Simulation summary

With r2SCAN+rVV10, we obtain for a freestanding (101)-oriented tetragonal HfO2 (P42/nmc) thin film with a thickness of 5 cation layers (orientation given for a 3.6 × 3.6 × 5.2 Å bulk cell, each surface carrying 1 adsorbed NH3 per 45 Å²) (remark: not checked against measurements; it may have no barrier to the lower form; only metastable) a cation layer 1 effective coordination number (layers numbered from the surface, mean of top and bottom) of 5.95, a cation layer 2 effective coordination number (layers numbered from the surface, mean of top and bottom) of 6.7 and a cation layer 3 effective coordination number (layers numbered from the surface, mean of top and bottom) of 6.8.
With r2SCAN+rVV10, we obtain for an unsupported 6-cation-layer ZrO2 (100) slab cleaved from the monoclinic P21/c phase (adsorbate density 3 H2O/28 Å² on each face) (remark: not checked against measurements) a cation layer 1 effective coordination number (layers numbered from the surface, mean of top and bottom) of 6.7, a cation layer 2 effective coordination number (layers numbered from the surface, mean of top and bottom) of 6.8 and a cation layer 3 effective coordination number (layers numbered from the surface, mean of top and bottom) of 6.7.
With r2SCAN+rVV10, we obtain for a freestanding (100)-oriented tetragonal Hf0.5Zr0.5O2 (P42/nmc) thin film with a thickness of 8 cation layers (indexed with a = 3.6 Å, b = 3.6 Å, c = 5.2 Å, alternating Hf/Zr planes, (2×1) surface cell, unpassivated) (remark: not checked against measurements; it may have no barrier to the lower form; only metastable) an effective coordination number (ECoN) of cation layer 1 from the higher-vacuum-level surface of 4.3, an effective coordination number (ECoN) of cation layer 2 from the higher-vacuum-level surface of 6.4, an effective coordination number (ECoN) of cation layer 3 from the higher-vacuum-level surface of 6.5, an effective coordination number (ECoN) of cation layer 4 from the higher-vacuum-level surface of 6.5, an effective coordination number (ECoN) of cation layer 5 from the higher-vacuum-level surface of 6.5 and an effective coordination number (ECoN) of cation layer 6 from the higher-vacuum-level surface of 6.9.